DFT results

- CaYAgS$_{3}$ (calcium yttrium silver sulfide) (P2$_{1}$/m), neutral Ag vacancy defect, 24-atom simulation cell: LAK calculated max. energy gap near E$_{F}$ 1.980 eV, calculated E$_{LUMO}$ − E$_{HOMO}$ 0.000 eV
- V-Ni-Ga compound VNiGa (P6$_{3}$/mmc): MACE-MPA-0 (machine-learned potential) stiffness matrix element C44 46.82 GPa, Poisson's ratio from the Hill-averaged bulk and shear moduli 0.313, isotropic aggregate V$_{P}$ 5.457 km/s, transverse elastic wave velocity in the polycrystal 2.846 km/s, Debye temperature from elastic constants 406.4 K
- CrSb$_{3}$Se$_{6}$S$_{2}$ (C2/m): r2SCAN+rVV10 magnetic moment per atom 0.18 Bohr magnetons per atom
- SnGeSeTe (R3m), (010) face, slab thickness = 10.4 Å: HSE06 hybrid DFT calculated band gap 0.64 eV
- Ba-Zn-Al-Sn compound BaZn$_{2}$AlSn (I4mm), (100) face, slab thickness = 4.6 Å: r2SCAN meta-GGA surface formation energy 0.77 J/m2
- Ba2NiF6 (P-3m1), (0001) surface, 9.0 Å film: SOGGA electron affinity χ 2.22 eV
- Ir-Rh compound IrRh (R$\bar{3}$m), Co replacing Ir, sublattice concentration 1/16: r2SCAN meta-GGA (remark: doubtful) total spin moment per cell 2.283 μ_B
- ScGaAl8N10 (C2/m): DD-RSH-CAM calculated band gap 5.47 eV
- τ4-Al$_{3}$FeSi$_{2}$ (Pbcn), Ga replacing Al (10-fold site), sublattice concentration 1/12: r2SCAN meta-GGA a-axis lattice constant 6.025 Å, b-axis length 6.034 Å, lattice parameter c 9.401 Å, average distance from the dopant site to its 10 nearest neighbors 2.620 Å, volume change per atom 0.155 %
- SrHF (P4/nmm), (100) face, slab thickness = 14.3 Å: HSE06 hybrid DFT calculated band gap 3.87 eV
- YB (yttrium boride) (Cmcm), neutral B vacancy defect, 36-atom simulation cell: DFT (PBEsol) DOS within ~0.4 eV of E$_{F}$ 0.669 states/eV per atom
- YWN3 (C2/c), (001) surface, 8.7 Å film: r2SCAN meta-GGA electron affinity χ 3.82 eV
- AlZn$_{2}$NO$_{2}$ (Cmc2$_{1}$), Pb replacing Al, sublattice concentration 1/6: DFT (PBEsol) (remark: doubtful) total spin moment per cell 0.339 μ_B, largest local spin magnetic moment μ$_{spin}$ 0.065 μ_B
- InVO$_{4}$ (indium vanadium oxide) (Pnc2), neutral In antisite on the vanadium site, 24-atom simulation cell: DFT (PBEsol) mean outward relaxation of the nearest neighbours around the defect 0.264 Å, maximum change in position of a host atom 0.296 Å
- Sn$_{2}$Cs$_{4}$Br$_{3}$ClI$_{4}$ (C2/m): PET-OMAD-S+D3(BJ) (machine-learned potential) Hill shear modulus 4.73 GPa, Hill-averaged Young's modulus 13.00 GPa, highest Γ-point phonon frequency of the simulation cell 206.7 cm^-1, mixing enthalpy with respect to I4/mmm Cs$_{2}$SnCl$_{2}$I$_{2}$ and I4/mmm Cs$_{2}$SnBr$_{2}$I$_{2}$ 0.644 meV per atom, Poisson's ratio from the Hill-averaged bulk and shear moduli 0.373, isotropic aggregate V$_{P}$ 2.287 km/s
- WSTe (P6$_{3}$mc), sheet, number of layers: 2: HSE06@PBE calculated minimum direct energy gap 0.961 eV